| crystal | symmetry | functional | result |
|---|---|---|---|
| Re3B4 | P63/mmc | PBEsol | ρ 14.60 g cm⁻³; energy above the lowest-energy combination of other phases 1 meV per atom; Fermi-level density of states 0.27 per eV per atom |
| MgBe2Ga2N4 | P-3m1, No. 164 | r²SCAN | ρ 4.75 g cm⁻³; cohesive energy (E_coh) 4.65 eV atom⁻¹ |